DFT results

When RbKSc2As2O in I4mm is calculated with PBEsol, the lowest Γ-point phonon frequency excluding acoustic modes (imaginary reported as negative) is 80.48 cm^-1.
We ran r²SCAN on VPd in P4/mmm and found that its lowest Γ-point phonon frequency excluding acoustic modes (imaginary reported as negative) is 165.1 cm^-1.
We ran PBEsol on Nb4Ru5Co in C2/m and found that its lowest Γ-point phonon frequency excluding acoustic modes (imaginary reported as negative) is 80.65 cm^-1.
When BaCoTaO5 in C2/c is calculated with PBEsol, the lowest Γ-point phonon frequency excluding acoustic modes (imaginary reported as negative) is 44.49 cm^-1.
When Nb2PdAl3 in P63/mmc is calculated with PBEsol, the lowest Γ-point phonon frequency excluding acoustic modes (imaginary reported as negative) is 106.5 cm^-1.
When BaRhPdBi2 in P21/m is calculated with PBEsol, the lowest Γ-point phonon frequency excluding acoustic modes (imaginary reported as negative) is 32.02 cm^-1.
We ran PET-MAD-S 1.6 (machine-learned potential) on ZrIrP in P-62m and found that its lowest Γ-point phonon frequency excluding acoustic modes (imaginary reported as negative) is 79.20 cm^-1.
We ran EAM (force field) on CoPt2Cu in R-3m and found that its lowest Γ-point phonon frequency excluding acoustic modes (imaginary reported as negative) is 51.48 cm^-1.
When Hf6FeNi in I4/mmm is calculated with PBEsol, the lowest Γ-point phonon frequency excluding acoustic modes (imaginary reported as negative) is 78.29 cm^-1.
We ran PET-OMat-S (machine-learned potential) on Rh2In5 in C2/m and found that its lowest Γ-point phonon frequency excluding acoustic modes (imaginary reported as negative) is 63.44 cm^-1.
When CaY2Pd in P4/mmm is calculated with MACE-MPA-0 (machine-learned potential), the lowest Γ-point phonon frequency excluding acoustic modes (imaginary reported as negative) is 61.18 cm^-1.
When AuNi3Sn3 in Cm is calculated with PET-OMat-S (machine-learned potential), the lowest Γ-point phonon frequency excluding acoustic modes (imaginary reported as negative) is 67.91 cm^-1.
When BaVF6 in R-3m is calculated with MACE-MPA-0+D3(BJ) (machine-learned potential), the lowest Γ-point phonon frequency excluding acoustic modes (imaginary reported as negative) is 24.42 cm^-1.
When ZrNi2Ge3 in I4/mmm is calculated with PBEsol, the lowest Γ-point phonon frequency excluding acoustic modes (imaginary reported as negative) is 63.35 cm^-1.
When Pd2Ni2Zn3 in R-3m is calculated with MACE-MPA-0 (machine-learned potential), the lowest Γ-point phonon frequency excluding acoustic modes (imaginary reported as negative) is 77.17 cm^-1.
When MgTi2C in P63/mmc is calculated with PET-OMAD-S (machine-learned potential), the lowest Γ-point phonon frequency excluding acoustic modes (imaginary reported as negative) is 50.77 cm^-1.
We ran SevenNet-l3i5+D3(BJ) (machine-learned potential) on SnGeSb4Te8 in Pm and found that its lowest Γ-point phonon frequency excluding acoustic modes (imaginary reported as negative) is 37.28 cm^-1.
When Cs2PdS2 in Cmc21 is calculated with PBEsol, the lowest Γ-point phonon frequency excluding acoustic modes (imaginary reported as negative) is 13.20 cm^-1.
When MnHfSb2 in P-3m1 is calculated with PBEsol, the lowest Γ-point phonon frequency excluding acoustic modes (imaginary reported as negative) is 137.2 cm^-1.
When NaYSSe in R3m is calculated with PBEsol, the lowest Γ-point phonon frequency excluding acoustic modes (imaginary reported as negative) is 123.8 cm^-1.
When Cd2Hg2SSe3 in P3m1 is calculated with PBEsol, the lowest Γ-point phonon frequency excluding acoustic modes (imaginary reported as negative) is 20.97 cm^-1.
We ran PET-OMAD-S+D3(BJ) (machine-learned potential) on RbLi2InCl6 in R-3 and found that its lowest Γ-point phonon frequency excluding acoustic modes (imaginary reported as negative) is 51.44 cm^-1.
We ran PBEsol on AuCu2InSn4 in P-3m1 and found that its lowest Γ-point phonon frequency excluding acoustic modes (imaginary reported as negative) is 48.37 cm^-1.
We ran PET-MAD-S 1.6 (machine-learned potential) on BaY4In5 in P4/mmm and found that its lowest Γ-point phonon frequency excluding acoustic modes (imaginary reported as negative) is 38.90 cm^-1.
We ran SevenNet-l3i5 (machine-learned potential) on ScZnIn in P-62m and found that its lowest Γ-point phonon frequency excluding acoustic modes (imaginary reported as negative) is 55.83 cm^-1.
When LaSeO3F in P21/m is calculated with PBEsol, the lowest Γ-point phonon frequency excluding acoustic modes (imaginary reported as negative) is 36.44 cm^-1.
We ran PET-OMat-S (machine-learned potential) on Nb2RuCo3 in P63/mmc and found that its lowest Γ-point phonon frequency excluding acoustic modes (imaginary reported as negative) is 54.04 cm^-1.
When In5As3Sb2 in C2/m is calculated with MACE-MPA-0 (machine-learned potential), the lowest Γ-point phonon frequency excluding acoustic modes (imaginary reported as negative) is 22.39 cm^-1.
When RhIn4 in P4/mmm is calculated with PET-MAD-S 1.6 (machine-learned potential), the lowest Γ-point phonon frequency excluding acoustic modes (imaginary reported as negative) is 48.61 cm^-1.
We ran PET-MAD-S 1.6 (machine-learned potential) on RhPt5Pd4 in P4/mmm and found that its lowest Γ-point phonon frequency excluding acoustic modes (imaginary reported as negative) is 29.97 cm^-1.
We ran PET-OMat-S (machine-learned potential) on CdHg4STe4 in Imm2 and found that its lowest Γ-point phonon frequency excluding acoustic modes (imaginary reported as negative) is 20.34 cm^-1.
We ran PBEsol on CoPTe in P21/c and found that its lowest Γ-point phonon frequency excluding acoustic modes (imaginary reported as negative) is 96.11 cm^-1.